DFT results

formula  symmetry  functional  Vzz(Ba) [×10²¹ V/m²]  Ba quadrupolar asymmetry parameter ηQ  magnitude of CQ(Ba) [MHz]  position of the highest-frequency peak in the barium NQR spectrum [MHz]  Vzz(Sr) [×10²¹ V/m²]  Sr quadrupolar asymmetry parameter ηQ
Ba₂Sr₂In₂N  I4₁/amd, #141  r²SCAN  -8.71  0.88  49.7  27.9  -16.9  0.13